* magnesia (P3m1), lattice parameters set to ZnO values: GW (G₀W₀@HSE06) calculated band gap 6.80 eV; vs experiment: unstrained MgO (magnesia, Fm-3m): band gap = 7.8 eV